First-principles data

trigonal CsHg2AlTe4(0001) [P3_121] by r2SCAN → VBM depth below vacuum 4.40 eV
triclinic BaSrPbSi3O9(010) [P-1] by r2SCAN → VBM depth below vacuum 6.18 eV
orthorhombic Ga4Se3(100) [Pnnm] by r²SCAN+rVV10 → VBM depth below vacuum 5.03 eV
BaGd2O4 [Pnma], (001) surface by r2SCAN → VBM depth below vacuum 4.62 eV
KAuTe [P63/mmc], (11-24) surface by r2SCAN → VBM depth below vacuum 4.04 eV
rhombohedral ScGeSe3(0001) [R-3] by r²SCAN+rVV10 → VBM depth below vacuum 6.38 eV
Rb3BSe3 [P63/m], (0001) surface by r2SCAN → VBM depth below vacuum 4.18 eV
trigonal ZrW2O8 (zirconium tungstate) [P-3m1], (0001) slab by r2SCAN → VBM depth below vacuum 9.35 eV